one-shot HSE06 on r2SCAN+rVV10 orbitals and geometries run on a free-standing (101) film of 8 cation layers cut from polar orthorhombic (Pca21) Hf0.5Zr0.5O2, polar axis c, Hf and Zr in alternate planes, with 1 × (NH2⁻ added on the positive face and H⁺ added on the negative face) per 37 Å² cell (remark: not checked against measurements; the bare film is only metastable) finished: reaction energy ΔE per +/− charge pair deposited on the surfaces of the adsorbate-free slab, with NH3 as reactant (negative if downhill) = -2.158 eV
HSE06 on r2SCAN+rVV10 geometries run on unsupported 6-cation-layer (100) slab cleaved from ferroelectric o-ZrO2 (Pca21), polar axis ∥ c, double-sided HF adsorption at 1 per 26 Å² per face (remark: not checked against measurements; the bare film is only metastable) finished: reaction energy per HF taken up by the bare film (negative if exothermic) = -2.120 eV